Formula & System & Functional & Remark & Result \\
\hline
clean monoclinic HfO2(001) slab & C atom (bonded to H, O and 2 C) of intact adsorbed iPrOH, adsorption density 0.95 nm⁻² & r²SCAN ΔSCF on r²SCAN+rVV10 geometries & not checked against measurements; the surface is metastable, as it has a lower form; at best metastable, as a reacted form is lower; a bond of the surface opens & ΔBE(C 1s) vs. gas-phase iPrOH C bonded to H, O and 2 C 0.43 eV; initial-state part of the C 1s shift (relative to C bonded to H, O and 2 C in gaseous iPrOH) 1.67 eV; final-state (screening) part of the C 1s shift (relative to C bonded to H, O and 2 C in gaseous iPrOH) -1.24 eV \\
Hf0.5Zr0.5O2/SiO2 gate stack on Si(001) & O atom (bonded to 1 H at 0.97 Å, 1 Si at 1.68 Å and 1 Zr at 2.36 Å; bonded to the added H; 0.3 Å into the amorphous Hf0.5Zr0.5O2 from the SiO2/Hf0.5Zr0.5O2 interface nearest the channel's lower face) at interstitial H (charge +1; 1.0 Å into the amorphous Hf0.5Zr0.5O2 from the SiO2/Hf0.5Zr0.5O2 interface nearest the channel's lower face) in a stack & PBEsol ΔSCF on HSE06 geometries & atoms' shifts narrowly missed their lab check; one small model of the interface; a final state kept from drawing electrons into an empty level; without the defect, a final state kept from drawing electrons into an empty level & O 1s binding energy shift with respect to the same atom without the defect 2.95 eV; O 1s binding-energy shift excluding final-state screening, vs. the same atom with no defect 2.20 eV; final-state component of the O 1s CLS vs. the same atom in the defect-free cell 0.75 eV \\
diamond-cubic Ge & N_Ge-Al_Ge associate, at the measured lattice, charge 0, C3v symmetry, local vibrational mode: the highest of 4, shared by the defect's N and Al & r²SCAN & - & vibrational frequency in the harmonic approximation 499 cm-1; harmonic vibrational frequency (64-site supercell, single k-point) 507 cm-1; localised-mode wavenumber in the harmonic approximation for ¹⁵N rather than ¹⁴N on the defect's N site 485 cm-1 \\
amorphous oxide with a metal composition of In:Ga:Zn = 2:1:2 & O atom (bonded to 3 In and 1 Zn; 2.45 Å from the defect) at an O vacancy with one H 2.1 Å away (charge -1; as H on metal; the missing O was bonded to 3 In and 1 Zn; the metals nearest to the vacant site are Zn at 1.7 Å, In at 1.7 Å, In at 2.1 Å, In at 2.6 Å and Zn at 3.6 Å) & r²SCAN & such values missed their lab check; a learned potential made the glass; it may ionize in a larger cell; metals trap two of the electrons, and in HSE06 such forms are almost never as stable as charge +1 & ¹⁷O quadrupole coupling constant (C_Q) -2.28 MHz; asymmetry η_Q of the quadrupole coupling tensor 0.25 \\